Simulation summary

Formula  Space group  System  Method  Remark  Result
Sn2S3Se  Cm  sheet, 2 layers  PBE+D3(BJ)  -  cleaving energy 0.3 J/m²
AlB2BaO7Sc  R3  -  GGA-PBEsol  doubtful  reciprocal of the direction-averaged inverse hole effective mass 5.792 m₀
Ca2NH  P-3m1  (11-20) surface, 3.5 Å film  GGA-PBE  -  E_surf 0.6 J/m²
ZrN  P63/mmc  O substituting for N, 1 in 18  GGA-PBE  -  electronic density of states near the Fermi level (within about 0.4 eV) 0.281 states/eV per atom
NiPdPt2Co4O8  C2/m  -  HSEsol  doubtful: a missing or small moment may come from starting with too little spin, or none  magnetization M 0.0 μ_B/atom
As2In4PSb  P3m1  neutral arsenic-on-antimony antisite, vs. pure elements, 32 atoms/cell  r2SCAN meta-GGA  -  formation energy -0.5 eV
manganese titanium iodide MnTiI6  R3  -  GGA-PBE  -  magnetization M 0.6 μ_B/atom
Ge2Si2WZr  Amm2  -  GGA-PBE  -  E_form -0.2 eV per atom